First-principles data

adsorbate-free Cu(111), reaction CCTBA → CO* + C11H10Co2O5* (dissociative adsorption), 0.88 nm² simulation cell | r2SCAN+rVV10 | Bader charge of reacting Co (TS): 0.58 e | Bader charge of reacting C (TS): 0.67 e
gaseous Cr(CO)4(SMe2), name: tetracarbonyl(dimethyl sulfide)chromium | ωB97X-D3(BJ) | shortest centre–ligand Cr–C bond distance: 1.826 Å | maximum Cr–C distance (central atom to ligand): 1.896 Å | chromium–sulfur distance: 2.333 Å | smallest ∠(C–Cr–C): 88 deg | ∠(C–Cr–C)_max: 174 deg | min ∠C-Cr-S: 93 deg